Within PET-OMAD-S+D3(BJ) (machine-learned potential), Al6InSb7 (space group R3m, #160) is found to have a bulk modulus K of 54 GPa.
Fe4Ni5Pd (space group Pmmm, #47) was studied in SevenNet-l3i5 (machine-learned potential), where its bulk modulus K equals 217 GPa.
Within GGA-PBEsol, La3O6Y (space group Cm, #8) is found to have a bulk modulus K of 125 GPa.
Within GGA-PBEsol, FrPo2Y (space group P63/mmc, #194) is found to have a bulk modulus K of 26 GPa.
Sc3AgAl3Ge2 (space group P-62m) was studied in GGA-PBEsol, where its bulk modulus K equals 98 GPa.
MnPt4Zn3 (space group Pmmm, #47) was studied in PET-OMat-S (machine-learned potential), where its bulk modulus K equals 169 GPa.
O8Sc2V3 (space group C2/m, #12) was studied in MACE-MPA-0 (machine-learned potential), where its bulk modulus K equals 166 GPa.
GaPt8 (space group I4/mmm, #139) was studied in PET-OMat-S (machine-learned potential), where its bulk modulus K equals 228 GPa.